Calculated properties

1. α-cristobalite SiO2(101) with 4.9 single silanols per nm², surface O atom (bonded to Si, and to Ta of the adsorbate; 0.3 Å below the adsorbate-free surface's top heavy atom) beside the adsorbed product of the step Ta-O-H* + Hf(NMe2)4 → Ta-O-Hf(NMe2)3* + HNMe2 (earlier: TaCl5 binds at O-H and loses Cl as HCl, then H2O replaces the grafted group's Cl with OH, releasing HCl (four times)), coverage 0.61 per nm²: r2SCAN ΔSCF on r2SCAN+rVV10 geometries (remark: its lab check passed, but had no case like this; the product may have lower forms) core-level O 1s binding energy (from the vacuum level of the adsorbate-free surface, calibrated to one measured line) 536.68 eV, core-level O 1s binding-energy shift (relative to the substrate's own line) -1.29 eV, initial-state part of the O 1s shift (relative to the substrate's own line) -0.58 eV, final-state (screening) part of the O 1s shift (relative to the substrate's own line) -0.71 eV